DFT results

1. the reaction (CH3)2NNH2* → N(CH3)2* + NH2* on Mo(110) precovered with 2.3 (EtCp) per nm², 1.75 nm² cell: RPBE//rev-vdW-DF2 (remark: any barrier to entering the layer is left out) energy of the activated complex relative to the reactant in the gas phase 1.26 eV
2. monoclinic HfO<sub>2</sub>, W<sub>Hf</sub>–v<sub>O</sub> center, charge -2, spin 1, on the O site with 3 Hf at a mean 2.08 Å, about C1 symmetry, nucleus: W with 4 O at 2.06 to 2.18 Å and 2 Hf at 2.75 to 2.77 Å, part of the defect and with the most spin: DD-PBE0 on HSE06 geometries (remark: transition-metal guests' couplings missed their lab check; the ground state is unsure; much of the isotropic part may be the PAW potential's error; the PAW potential made test molecules' isotropic parts too large; the orbital term is left out, and may be large; the isotropic part lacks core polarization) ¹⁸³W isotropic hyperfine coupling constant -95.2 MHz
3. CpZr(NMe2)3 precursor adsorbed on clean W(110), coverage 0.88 × 10¹⁴ cm⁻², molecular state: vdW-DF2 (remark: partly dissociated, with a bond stretched by over 18%) closest bonding distance of adsorbate Zr to surface W 3.10 angstrom
4. SiBr on the Si-terminated (110) surface of Mo<sub>5</sub>Si<sub>3</sub>: RPBE//rev-vdW-DF2 (remark: the same calculation in rev-vdW-DF2 missed its lab check) formation energy relative to SiH<sub>4</sub>(g), HBr(g) and H<sub>2</sub>(g) -1.02 eV
5. α-cristobalite SiO2(101) with 4.9 OCH3 per nm², Al atom (in AlCl2; bonded to 2 Cl, and to 2 O of the surface) of reacted AlCl3 (split into AlCl2 (on O) and CH3Cl (with CH3 from the slab, with no bond to the surface)), coverage 0.61 per nm²: HSE06 ΔSCF on r²SCAN+rVV10 geometries (remark: its lab check passed, but had no case like this; its calibration, in a metal, may not carry over; other products may be lower) binding energy E<sub>b</sub> of the aluminum 2p3/2 level with respect to the vacuum level of the surface without adsorbates (calibrated to one measured line) 79.76 eV
6. indium zinc oxide (amorphous, 1 In per 5 Zn), In atom (with a share of the trapped electrons; neighbours O at 2.09, 2.15, 2.22 and 2.27 Å; nearest metal Zn at 2.61 Å; 2.78 Å from the defect) at interstitial H (charge -1; as a hydroxyl; nearest metals Zn at 2.3 Å, Zn at 2.5 Å, Zn at 2.5 Å, Zn at 2.5 Å and In at 2.8 Å): r2SCAN (remark: such values missed their lab check, which had only other elements; a learned potential made the glass; it may ionize in a larger cell; metals trap two of the electrons, and in HSE06 such forms are almost never as stable as charge +1; includes a lasting rearrangement of the glass; the sign means little, as η is near 1) ¹¹⁵In NQCC (C_Q) -138 MHz, electric field gradient asymmetry parameter 0.91
7. H interstitial near the interfaces of a HfO<sub>2</sub>/SiO<sub>2</sub>/Si(110) gate stack, interface 1 (upper (110) face of Si, against SiO<sub>2</sub>), 6.5 Å deep in Si, 2 bonded Si neighbours when charged +1, 1 when charged -1: r2SCAN (remark: one site in one model; the same calculation in HSE06 missed its lab check) Fermi energy relative to the Si VBM at which charge states +1 and -1 are equally stable 0.57 eV
8. V_O–NH complex near the a-SiO<sub>2</sub>/a-InGaZnO<sub>4</sub> interface (model 2), a-InGaZnO<sub>4</sub> side of interface 1, d = 2.3 Å: HISS (remark: one site in one model; the passivant doesn't stay bonded at the defect; the defect moves or rebonds away from this site; includes a wider rearrangement of the stack; an unsure charge correction; the same calculation in HSE06 missed its lab check) trap energy E<sub>T</sub> − E<sub>V</sub> for the +6/+5 transition, with respect to the a-InGaZnO<sub>4</sub> valence band 1.30 eV, trap energy E<sub>T</sub> − E<sub>V</sub> for the +5/+2 transition, with respect to the a-InGaZnO<sub>4</sub> valence band 2.07 eV, trap energy E<sub>T</sub> − E<sub>V</sub> for the +5/0 transition, with respect to the a-InGaZnO<sub>4</sub> valence band 2.05 eV